Crystal; Symmetry; Case; Theory; Remark; Result
rhombohedral Sn₃Co₄LaSb₉; R3, No. 146; -; r2SCAN+rVV10; -; compression modulus 97 GPa
Rb2AgAlSb2; Ibam; temperature: 300; Boltzmann equation in PET-MAD, on a structure that the potential relaxed and DFT didn't; -; mean frequency-normalised phonon linewidth at 300 K from MLIP-based Boltzmann transport 11.30 %
tetragonal Al₂GaZn₂; I4/mmm, No. 139; spin-orbit: if heavy; r2SCAN with the coupling to phonons; -; Sommerfeld coefficient γ (r2SCAN, SOC-corrected where applicable) 5.89 mJ/(mol K²)
orthorhombic NiTaGe; Pnma, No. 62; (101) slab, spin-unpolarized; r2SCAN meta-GGA; -; workfunction 4.70 eV
trigonal Sc₂YN₃; P3̄m1, No. 164; -; Boltzmann equation in the hybrid HSE06; -; "HSE06 BTE fraction of phonon thermal conductivity arising from intermode tunneling at 300 K 2.70 %; ratio of maximum to minimum directional lattice thermal conductivity at 300 K from the Boltzmann transport equation with HSE06 1.11; HSE06 Boltzmann-transport lattice thermal conductivity κl along the poorest-conducting direction at 300 K 15.06 W/mK; mean ratio of phonon linewidth to phonon frequency at 300 K from the Boltzmann equation with HSE06 force constants 1.68 %; orientation-averaged phonon thermal conductivity at 300 K calculated with the HSE06 hybrid functional 16.2 W/mK"
Sn3GeTe4; R3m; -; r2SCAN+rVV10 with the gap of HSE06, with independent particles; -; "193 nm k value of the film 1.90; thin-film refractive index (n) at λ = 193 nm 1.06"
hexagonal W₂Sn₃O₉; P6₃/m, No. 176; (112̄0) slab; r2SCAN meta-GGA; -; valence band maximum below the vacuum level 5.84 eV
orthorhombic MgTm₅CaS₈; Immm, No. 71; wavelength: 555, thickness: 200; PBEsol, for the best-conducting or the mean polarisation; -; lowest plasmon energy for the most conductive or the average polarisation 1.73 eV
HgIBr; Cmc21; -; r2SCAN+rVV10; -; average volume per atom 35.5 Å^3/atom
chalcopyrite MgSiAs2; I-42d; -; r2SCAN meta-GGA; -; "mass density 3.59 g/cm3; decomposition energy (negative if stable) -21 meV/atom; cohesive energy 3.45 eV per atom"
orthorhombic SnAs₂; Pbam, No. 55; temperature: 900, bands: hse06, carriers: holes, doping: 19; r2SCAN's bands fitted to HSE06's (with spin-orbit coupling); -; input bandgap (HSE06+SOC) 0.88 eV
monoclinic ordered In₁.₅Al₀.₅Ge₀.₅Si₀.₅As₂; Cm, No. 8; -; r2SCAN+rVV10; -; average volume per atom 25.4 Å^3/atom
orthorhombic yttrium trifluoride; -; -; r2SCAN meta-GGA; -; r2SCAN-BTE phonon thermal conductivity at 300 K, maximised over all directions 4.98 W/mK
orthorhombic Cu₃NaO₂; Ibam, No. 72; temperature: 300; Boltzmann equation in r2SCAN+U; -; "κl,avg (300 K, phonon BTE, r2SCAN+U) 3.51 W/mK; r2SCAN+U BTE phonon thermal conductivity κph in the direction of poorest heat conduction at 300 K 2.37 W/mK; r2SCAN+U Boltzmann-transport phonon thermal conductivity anisotropy factor (highest/lowest direction) at T = 300 K 1.95; mean fractional linewidth ⟨Γ/ω⟩ at T = 300 K from the r2SCAN+U phonon Boltzmann equation 2.63 %; wave-like tunneling fraction of the lattice thermal conductivity at 300 K from the Boltzmann transport equation with r2SCAN+U 8.14 %"
rhombohedral PdNi₃Tl₄O₁₄; R3̄m, No. 166; -; r2SCAN+U; -; computed band gap 1.01 eV
orthorhombic Al₂InF₇; Pmc2₁, No. 26; -; r2SCAN meta-GGA; -; ΔEf -3.48 eV per atom
ScZrTc4; F-43m; spin-orbit: if heavy; r2SCAN with the coupling to phonons; -; Sommerfeld coefficient γ (r2SCAN, SOC-corrected where applicable) 41.43 mJ/(mol K²)
hexagonal silicon dioxide; P6̄2c, No. 190; -; r2SCAN meta-GGA; -; total magnetic moment per atom 0.00 μB per atom
monoclinic TaLuNaRb₃O₆; C2, No. 5; -; r2SCANh; without LO-TO splitting; highest Γ-point phonon frequency 680 cm⁻¹
Pd2Ga3Ge; P-4m2; -; r2SCAN meta-GGA; -; ΔEf -0.38 eV per atom
orthorhombic AuAgSe; Fddd, No. 70; -; r2SCAN with spin-orbit coupling; -; signed inversion gap at the r2SCAN level (positive if normal, negative if inverted) 0.95 eV
trigonal Bi₂Y₃Ca₃Se₄; P3̄m1, No. 164; (011̄4) slab; r2SCAN+rVV10; -; specific surface energy 0.59 J/m2
orthorhombic AlZnSbSe; Pmn2₁, No. 31; -; r2SCAN+rVV10; -; compression modulus 59 GPa
La4O3N; Pm-3m; -; r2SCAN meta-GGA; -; total magnetic moment per atom 0.00 μB per atom